Simulation summary

Within DFT-PBEsol, Cd incorporated on the Sc sublattice in Bi1 O4 Sc1 [Cmmm, orthorhombic] (sublattice concentration 1/4) (remark: doubtful: the moment doesn't fit the electron count, so bands are partly filled on this k-mesh) is found to have a net spin magnetic moment per cell of 0.633 μ_B and a largest atomic spin magnetic moment of 0.076 μ_B.

A neutral Ge vacancy (site 2 of 7) in Sn5Ge7 [P3m1] (36-atom cell) was studied in DFT-PBEsol (remark: doubtful), where its net spin magnetic moment per cell equals 0.188 μ_B and its largest atomic spin magnetic moment equals 0.018 μ_B.

Within vdW-DF2, a neutral Na-site vacancy in H6 Li1 Na2 Rh1 [Fm-3m, cubic] (40-atom host supercell) is found to have a net spin magnetic moment per cell of 1 μ_B and a largest atomic spin magnetic moment of 0.170 μ_B.

Au incorporated on the Sn sublattice in α-PbO2-type SnO2 (dopant: Au, 25%) was studied in DFT-r2SCAN, where its net spin magnetic moment per cell equals 1 μ_B and its largest atomic spin magnetic moment equals 0.393 μ_B.

Zn incorporated on the vanadium sublattice in scheelite-type YVO4 (sublattice concentration 1/4) was studied in DFT-PBEsol, where its net spin magnetic moment per cell equals 3 μ_B and its largest atomic spin magnetic moment equals 0.509 μ_B.

Within DFT-r2SCAN, Ru incorporated on the Sc sublattice in thortveitite-type Sc2Si2O7 (sublattice concentration 1/8) is found to have a net spin magnetic moment per cell of 1 μ_B and a largest atomic spin magnetic moment of 0.734 μ_B.

Vanadium incorporated on the W sublattice in Mo1 O12 W4 [I4/mmm, tetragonal] (sublattice concentration 1/8) was studied in DFT-r2SCAN (remark: doubtful), where its net spin magnetic moment per cell equals 5.324 μ_B.

A neutral O-site vacancy (next to 1 Nb) in Nb1 O10 V1 W2 [P4mm, tetragonal] (28-atom host supercell) was studied in DFT-PBEsol (remark: doubtful), where its net spin magnetic moment per cell equals 0.270 μ_B.

Within DFT-r2SCAN, Br incorporated on the O sublattice (1-fold site) in Ba1 O8 Ti1 V2 [P-3m1, trigonal] (sublattice concentration 1/24) is found to have a net spin magnetic moment per cell of 1 μ_B.

Tl substituting for Cd (site 3 of 4) in MgCd4ZnTe6 [P3m1] (1 in 12) was studied in r2SCAN+D3(BJ)-ATM (remark: doubtful), where its net spin magnetic moment per cell equals 0.333 μ_B and its largest atomic spin magnetic moment equals 0.059 μ_B.

Ga1 Mn3 Pt12 [P4/mmm, tetragonal] was studied in r2SCAN+rVV10 (remark: doubtful), where its net spin magnetic moment per cell equals 13.41 μ_B.

Within PBEsol+U, Cr incorporated on the Si sublattice in andalusite (Al2SiO5) (sublattice concentration 1/4) is found to have a net spin magnetic moment per cell of 1.999 μ_B and a largest atomic spin magnetic moment of 2.063 μ_B.

Pb substituting for Ga in InGaSSe [C2/m] (1 in 6) was studied in HLE16, where its net spin magnetic moment per cell equals 0.998 μ_B and its largest atomic spin magnetic moment equals 0.326 μ_B.

A neutral V interstitial in VSn2Pt2Se10 [P-3m1] (45-atom cell) was studied in HSE12, where its net spin magnetic moment per cell equals 8.035 μ_B and its largest atomic spin magnetic moment equals 2.180 μ_B.

Within DFT-r2SCAN, Zn incorporated on the B sublattice in B1 Ba1 Li1 O3 [P21/c, monoclinic] (dopant: Zn, 25%) is found to have a net spin magnetic moment per cell of 1 μ_B and a largest atomic spin magnetic moment of 0.329 μ_B.

Within BEEF-vdW, a neutral C-site vacancy (site 2 of 6) in C3 Si2 Ti1 [Cm, monoclinic] (48-atom host supercell) is found to have a net spin magnetic moment per cell of 2 μ_B and a largest atomic spin magnetic moment of 0.500 μ_B.

Within DFT-r2SCAN, Rh substituting for Ge in half-Heusler TiPtGe [F-43m] (1 in 8) (remark: doubtful) is found to have a net spin magnetic moment per cell of 1 μ_B and a largest atomic spin magnetic moment of 0.603 μ_B.

Within TM, a neutral Ca vacancy in a sheet of CaO4Cl2 (28-atom cell) is found to have a net spin magnetic moment per cell of 2 μ_B and a largest atomic spin magnetic moment of 0.079 μ_B.

Ra incorporated on the Rb sublattice in Ag1 Cs1 Rb1 Sb1 [P21/m, monoclinic] (sublattice concentration 1/8) was studied in DFT-HSE06 (remark: doubtful), where its net spin magnetic moment per cell equals 0.250 μ_B and its largest atomic spin magnetic moment equals 0.021 μ_B.

A neutral K-site vacancy in Ag1 K1 O2 [Pmmm, orthorhombic] (32-atom host supercell) was studied in DFT-PBEsol (remark: doubtful: the moment doesn't fit the electron count, so bands are partly filled on this k-mesh), where its net spin magnetic moment per cell equals 0.837 μ_B and its largest atomic spin magnetic moment equals 0.041 μ_B.

A neutral Ga-site vacancy (site 2 of 5) in Al1 As1 Ga5 Sb5 [P3m1, trigonal] (36-atom host supercell) was studied in DFT (LDA) (remark: doubtful), where its net spin magnetic moment per cell equals 0.286 μ_B and its largest atomic spin magnetic moment equals 0.025 μ_B.

Ge substituting for O in rock-salt BaO [Fm-3m] (1 in 27) was studied in PBEsol+D3(BJ), where its net spin magnetic moment per cell equals 2 μ_B and its largest atomic spin magnetic moment equals 0.601 μ_B.

Nb incorporated on the Ga sublattice in hexagonal GaP (sublattice concentration 1/18) was studied in AK13, where its net spin magnetic moment per cell equals 1.996 μ_B and its largest atomic spin magnetic moment equals 1.494 μ_B.

Within HISS, a neutral In vacancy (site 1 of 6) in In6AlAs4Sb3 [R3m] (42-atom cell) (remark: doubtful) is found to have a net spin magnetic moment per cell of 0.500 μ_B and a largest atomic spin magnetic moment of 0.356 μ_B.

Within DFT-HSE06, La incorporated on the Eu sublattice in Cl1 Eu1 H1 [P4/nmm, tetragonal] (sublattice concentration 1/8) (remark: doubtful) is found to have a net spin magnetic moment per cell of 49.5 μ_B and a largest atomic spin magnetic moment of 6.728 μ_B.

Within TM, Rh incorporated on the W sublattice in tetragonal WO3 [P4/ncc, tetragonal] (dopant: Rh, 25%) (remark: doubtful: the moment doesn't fit the electron count, so bands are partly filled on this k-mesh) is found to have a net spin magnetic moment per cell of 2.04 μ_B and a largest atomic spin magnetic moment of 0.789 μ_B.

Li incorporated on the Mg sublattice in Mg2 Mn1 O3 [C2/m, monoclinic] (sublattice concentration 1/8) was studied in DFT-r2SCAN, where its net spin magnetic moment per cell equals 1 μ_B and its largest atomic spin magnetic moment equals 4.313 μ_B.

Within r2SCAN+D4, a neutral Cd-site vacancy (next to 1 O) in Cd2 O1 S1 [P3m1, trigonal] (36-atom host supercell) (remark: doubtful) is found to have a net spin magnetic moment per cell of 0.500 μ_B and a largest atomic spin magnetic moment of 0.123 μ_B.

A neutral Pb-site vacancy (site 2 of 2) in Br6 Cs1 Na1 Pb2 [R3, rhombohedral] (40-atom host supercell) was studied in revTPSS (remark: doubtful), where its net spin magnetic moment per cell equals 0.500 μ_B and its largest atomic spin magnetic moment equals 0.047 μ_B.

Fe incorporated on the Zn sublattice in pyrite-type ZnO2 (dopant: Fe, 6.25%) was studied in DFT-PBEsol, where its net spin magnetic moment per cell equals 4 μ_B and its largest atomic spin magnetic moment equals 3.410 μ_B.

As incorporated on the Se sublattice in Cd1 S3 Se1 Zn3 [Pmm2, orthorhombic] (sublattice concentration 1/4) was studied in DFT-PBEsol (remark: doubtful), where its net spin magnetic moment per cell equals 0.255 μ_B and its largest atomic spin magnetic moment equals 0.054 μ_B.

Al incorporated on the Si sublattice in Cu1 O3 Si1 [Pmma, orthorhombic] (dopant: Al, 25%) was studied in HLE17 (remark: not the ground state), where its net spin magnetic moment per cell equals 3.007 μ_B and its largest atomic spin magnetic moment equals 0.486 μ_B.